With r2SCAN and r2SCAN+rVV10, we obtain for AgInGeSe₄ (space group I4̄) a static dielectric constant ε0 of 10.0.